Calculated properties

* tetragonal InRh5Y2B2 (P4/mbm, No. 127): r2SCAN meta-GGA volume-normalised absorption cross-section of a small spherical particle in water over 400–700 nm 15 μm²/μm³, volume-normalised absorption cross-section of a small spherical particle in water over 700–1350 nm 5.8 μm²/μm³
* tetragonal ordered BaAu2Sn0.5Ge1.5 (P-4m2, No. 115): r2SCAN meta-GGA volume-normalised absorption cross-section of a small spherical particle in water over 400–700 nm 21 μm²/μm³, volume-normalised absorption cross-section of a small spherical particle in water over 700–1350 nm 6.9 μm²/μm³
* tetragonal Mg2LaSr (P4/mmm, No. 123): r2SCAN meta-GGA volume-normalised absorption cross-section of a small spherical particle in water over 400–700 nm 27 μm²/μm³, volume-normalised absorption cross-section of a small spherical particle in water over 700–1350 nm 7.2 μm²/μm³
* rhombohedral Sn3Cu2 (R-3c, No. 167): r2SCAN meta-GGA volume-normalised absorption cross-section of a small spherical particle in water over 400–700 nm 7.9 μm²/μm³, volume-normalised absorption cross-section of a small spherical particle in water over 700–1350 nm 1.8 μm²/μm³
* tetragonal InPd7Sb2As2 (I4/mmm, No. 139): r2SCAN meta-GGA volume-normalised absorption cross-section of a small spherical particle in water over 400–700 nm 17 μm²/μm³, volume-normalised absorption cross-section of a small spherical particle in water over 700–1350 nm 3.0 μm²/μm³
* tetragonal RhRuSc2 (P4/mmm, No. 123): r2SCAN meta-GGA volume-normalised absorption cross-section of a small spherical particle in water over 400–700 nm 17 μm²/μm³, volume-normalised absorption cross-section of a small spherical particle in water over 700–1350 nm 7.4 μm²/μm³
* Y2RuAg (P4/mmm): r2SCAN meta-GGA volume-normalised absorption cross-section of a small spherical particle in water over 400–700 nm 21 μm²/μm³, volume-normalised absorption cross-section of a small spherical particle in water over 700–1350 nm 5.7 μm²/μm³
* AuCu3-type Pd3Pu (Pm-3m, No. 221): r2SCAN meta-GGA volume-normalised absorption cross-section of a small spherical particle in water over 400–700 nm 6.3 μm²/μm³, volume-normalised absorption cross-section of a small spherical particle in water over 700–1350 nm 7.1 μm²/μm³